* the reaction Zn(C2H5)2F* + MoF4* → Mo(C2H5)F4* + Zn(C2H5)F* on Mo(110): optB88-vdW//rev-vdW-DF2 (remark: the same calculation in rev-vdW-DF2 missed its lab check; a bond is so stretched that an adsorbate may be little more than its pieces; the barrier may be far too high, as the path may not begin at the reactant's lowest pose; only an estimate, as no saddle converged) activation energy E$_a$ (reference: reactants adsorbed separately) 1.20 eV
* reaction Ni(acac)2* + H* → Ni(acac)* + Hacac* on Ni/Si-terminated NiSi(111) precovered with 2.6 H per nm², 1.54 nm² cell, Hacac: acetylacetone (enol), acac: acetylacetonate: rev-vdW-DF2 (remark: this method missed its lab check on clean surfaces' barriers; the layer rearranges into a higher form than its reference, and a lower one may exist; only an estimate, as no saddle converged) activation energy E$_a$ (reference: reactants adsorbed separately) 1.10 eV
* reaction N(CH3)2* + NH3* → HN(CH3)2* + NH2* on N-terminated ε-TaN(10-11): optB88-vdW//rev-vdW-DF2 (remark: the same calculation in rev-vdW-DF2 missed its lab check) activation energy E$_a$ (reference: reactants adsorbed separately) 1.12 eV
* cyclo[CCH(O)CHCHCHCH]_ad + O_ad → cyclo[CCCH(O)CHCHCH]_ad + OH_ad on the (211) surface of Rh: r²SCAN+rVV10//rev-vdW-DF2 (remark: the same calculation in rev-vdW-DF2 missed its lab check; the slab's lower magnetic state isn't used) activation energy E$_a$ (reference: reactants adsorbed separately) 1.25 eV
* reaction CHCHCH(O)CHCCC* + O* → CCHCH(O)CHCCC* + OH* on the Ru(10-11) surface: RPBE//rev-vdW-DF2 (remark: a much lower path may exist) activation energy E$_a$ (reference: reactants adsorbed separately) 1.56 eV
* the reaction CH2CC(O)CHCCC* + O* → CHCC(O)CHCCC* + OH* on Ir(211): optB88-vdW//rev-vdW-DF2 (remark: the same calculation in rev-vdW-DF2 missed its lab check; a much lower path may exist) activation energy E$_a$ (reference: reactants adsorbed separately) 2.38 eV
* the reaction Me-amd* + N2H4* → HMe-amd* + NH2NH* on Cu(111), HMe-amd: N,N'-dimethylacetamidine, Me-amd: N,N'-dimethylacetamidinate: RPBE//rev-vdW-DF2 activation energy E$_a$ (reference: reactants adsorbed separately) 0.83 eV
* *NH$_3$ + *I → *NH$_2$ + *HI on the mixed Al/Ni-terminated NiAl(110) surface: optB88-vdW//rev-vdW-DF2 (remark: the same calculation in rev-vdW-DF2 missed its lab check) activation energy E$_a$ (reference: reactants adsorbed separately) 1.91 eV
* reaction MoF* + H* → Mo* + HF* on Si-terminated hexagonal MoSi2(10-11): rev-vdW-DF2 (remark: this method missed its lab check; the saddle is only one stage's, and another may be higher; DFT didn't follow the whole path) activation energy E$_a$ (reference: reactants adsorbed separately) 2.11 eV
* *Al(C$_2$H$_5$)$_2$ + *TiF$_4$ → *Al(C$_2$H$_5$)$_2$F + *TiF$_3$ on Al-terminated Al$_3$Ti(110): optB88-vdW//rev-vdW-DF2 (remark: the same calculation in rev-vdW-DF2 missed its lab check; further bonds break past the saddle) activation energy E$_a$ (reference: reactants adsorbed separately) 0.63 eV
* reaction Ti(C2H5)CpCl2* + H* → TiCpCl2* + C2H6* on Al-terminated γ-TiAl(110): optB88-vdW//rev-vdW-DF2 (remark: the same calculation in rev-vdW-DF2 missed its lab check; the barrier may be far too high, as the path may not begin at the reactant's lowest pose) activation energy E$_a$ (reference: reactants adsorbed separately) 1.33 eV
* step Al(CH$_3$)(ad) + H(ad) → Al(ad) + CH$_4$(ad) on the Al termination of Al$_3$Ta(110): r²SCAN+rVV10//rev-vdW-DF2 (remark: the same calculation in rev-vdW-DF2 missed its lab check; a lower minimum lies just before the saddle) activation energy E$_a$ (reference: reactants adsorbed separately) 1.49 eV
* reaction Ti(CH3CH(CH3)O)3(NH2)* + H* → Ti(CH3CH(CH3)O)2(NH2)* + CH3CH(CH3)OH* on N/Ti-terminated TiN(100): r²SCAN+rVV10//rev-vdW-DF2 (remark: the same calculation in rev-vdW-DF2 missed its lab check; the saddle is only one stage's, and another may be higher; DFT didn't follow the whole path) activation energy E$_a$ (reference: reactants adsorbed separately) 2.21 eV
* reaction Hf(N(CH3)2)(NH2)* + H* → Hf(NH2)* + HN(CH3)2* on Hf/N-terminated HfN(100): RPBE//rev-vdW-DF2 (remark: the program warned about an electronic state; the saddle is only one stage's, and another may be higher; DFT didn't follow the whole path) activation energy E$_a$ (reference: reactants adsorbed separately) 2.43 eV
* the reaction CH3CO* + O* → CH2CO* + OH* on W(110): rev-vdW-DF2 (remark: this method missed its lab check) activation energy E$_a$ (reference: reactants adsorbed separately) 1.47 eV
* surface reaction AlI$_2$(ads) + CoCl$_2$(ads) → AlClI$_2$(ads) + CoCl(ads) on Al/Co-terminated CoAl(110): RPBE//rev-vdW-DF2 (remark: a bond is so stretched that an adsorbate may be little more than its pieces; close to its periodic image, so may depend on the cell's size; only an estimate, as no saddle converged; further bonds break past the saddle; the top lies below the separated reactants or products) activation energy E$_a$ (reference: reactants adsorbed separately) -0.05 eV